amorphous InGaZnO4 (cooled at 3 K/ps), O atom (bonded to 3 In and 1 Ga; 2.59 Å from the defect) at an O vacancy holding one H (charge -1; as H on metal; the missing O was bonded to 2 In and 1 Zn; nearest metals Zn at 1.4 Å, Ga at 1.5 Å, In at 2.4 Å, Zn at 2.9 Å and Zn at 3.5 Å) / r2SCAN meta-GGA (remark: not checked against measurements; a learned potential made the glass; metals trap two of the electrons, and in HSE06 such forms are almost never as stable as charge +1; without the cell's charged background, about 0.2 eV higher per unit of positive charge; with the core hole its sign may differ) / initial-state ΔBE(O 1s) vs. the O mean in the defect-free film: 0.07 eV / initial-state oxygen 1s core-electron binding energy minus that of the same atom without the defect: -0.24 eV